First-principles data

At the GGA-PBEsol level, the (100) surface of MgZn4SeTe4 in Imm2 (4.4 Å film) shows a CBM depth below vacuum of 3.3 eV.

According to r2SCAN meta-GGA, the (11-20) surface of Al2PAs in P3m1 (11.8 Å film) has a calculated smallest direct gap of 1.956 eV.

At the vdW-DF-cx level, SnPtSe₄ in C2/m shows an electronic DOS in a window of about ±0.2 eV centered on the Fermi energy of 0.126 states/eV per atom.

According to optB86b-vdW, Ru₂Co₄PtGe₂Si₂ in P3m1 has an electronic DOS in a window of about ±0.4 eV centered on the Fermi energy of 0.958 states/eV per atom, a degree of spin polarisation around E_F of -5.24 % and a largest atomic spin magnetic moment of 0.841 μB.